compound  symmetry  theory  remark  result  experiment
C13H14CuN4O2S  P-1  HSE06  -  theoretical smallest direct gap 2.17 eV  -
Ac1 Na2 Nd1 Te4  P2/m  r2SCAN+rVV10  4f levels left out  theoretical smallest direct gap 1.67 eV; theoretical band gap in the presence of spin-orbit coupling 1.39 eV; theoretical direct band gap with SOC 1.41 eV  -
Br4 Ge2 Hg1  Cm  HSE06  -  theoretical smallest direct gap 2.38 eV; theoretical band gap in the presence of spin-orbit coupling 2.27 eV; theoretical direct band gap with SOC 2.32 eV  -
SrAg2SiSeS3  P1  HSE06  -  theoretical smallest direct gap 1.97 eV; theoretical band gap in the presence of spin-orbit coupling 1.53 eV  -
At2 Gd1 H1  P63/mmc  HSE06  -  theoretical smallest direct gap 3.39 eV; theoretical band gap in the presence of spin-orbit coupling 2.45 eV  -
LiThNS  P4/nmm  r2SCAN  -  theoretical smallest direct gap 2.89 eV; theoretical band gap in the presence of spin-orbit coupling 2.64 eV  -
LiSbBr4  P2/m  HSE06  -  theoretical smallest direct gap 2.74 eV; theoretical band gap in the presence of spin-orbit coupling 2.32 eV; theoretical direct band gap with SOC 2.61 eV  -
Cl4 Hg1 Mn1  R-3m  r2SCAN+U+rVV10  -  theoretical smallest direct gap 2.61 eV; theoretical band gap in the presence of spin-orbit coupling 2.60 eV  -
K1 P1  P212121  HSE06  -  theoretical smallest direct gap 1.81 eV; theoretical band gap in the presence of spin-orbit coupling 1.81 eV  -
C14H32I4P2Se2  P-1  HSE06  -  theoretical smallest direct gap 2.70 eV; theoretical band gap in the presence of spin-orbit coupling 2.60 eV; theoretical direct band gap with SOC 2.60 eV  -
C13H19NO4  P21  HSE06  -  theoretical smallest direct gap 4.85 eV; theoretical band gap in the presence of spin-orbit coupling 4.85 eV  -
Ag8 Ge1 Te6  P1  HSE06  -  theoretical smallest direct gap 0.40 eV; theoretical band gap in the presence of spin-orbit coupling 0.24 eV; theoretical direct band gap with SOC 0.24 eV  Ag8 Ge1 Te6 (F-43m): optical gap = 0.47 eV (295 K, absorption edge)